DFT results

* tetragonal P42/nmc Hf$_{0.5}$Zr$_{0.5}$O$_{2}$ with Sr substituting 6.25% of the cation sites and charge-compensating vacancies on 3.12% of the O sites, -2% biaxial strain relative to the polar phase's (111) plane, lowest-energy orientation for this phase, one Hf$_{15}$Zr$_{15}$Sr$_{2}$O$_{62}$ SQS cell: LDA (remark: not checked against measurements; the tetragonal cell is distorted, and is tetragonal only on average) average high-frequency dielectric constant ε$_{∞}$ 5.21
* amorphous In-Ga-Zn oxide (In:Ga:Zn = 2:1:1), In atom (bonded to 5 O; 3.60 Å from the defect) at an O vacancy holding two H (charge +2; as one H on metal and a hydroxyl; the missing O was bonded to 4 In; nearest metals In at 2.0 Å, In at 2.3 Å, In at 2.4 Å, In at 2.7 Å and In at 3.6 Å): r²SCAN (remark: such values missed their lab check, which had only other elements; a learned potential made the glass) C_Q(¹¹⁵In) 177 MHz, EFG asymmetry parameter η 0.63